At the DFT-PBEsol level, Zr₃GeO (Cmcm) shows a Debye temperature from elastic constants of 435.8 K. At the DFT-HSE06 level, the (001) facet of Ca₆Mg₅Al (Immm) (8.2 Å thick film) (remark: doubtful: it includes the strain energy of another functional's geometry) shows a surface energy γ of 0.62 J m-2. At the HSEsol level, the (112̄0) facet of K₂CuIrH₆ (P3̄m1) (8.4 Å thick film) shows an EA of 1.87 eV. According to HSE06+D3(BJ), PtNb₂S₄Se₂ (C2/m) has a calculated band gap of 0.00 eV. According to SevenNet-l3i5 (machine-learned potential), MgNi₃PdAg₄ (Imm2) has a mean atomic volume of 15.4 A^3/atom. At the DFT-HSE06 level, a neutral missing arsenic atom (VAs) (site 2 of 2) in Nb₂AsP (C2) (36 atoms per supercell) shows a calculated gap between the highest occupied and lowest unoccupied levels of 0.000 eV. At the PET-OMat-S (machine-learned potential) level, a neutral Nb vacancy (site 1 of 2) in TaNbAsP (Cc) (32-atom cell, from the pure elements) shows a defect formation energy of 3.19 eV. At the DFT-r2SCAN level, Ti₃MoWRh (I4/mmm) shows a mean atomic volume of 15.4 A^3/atom.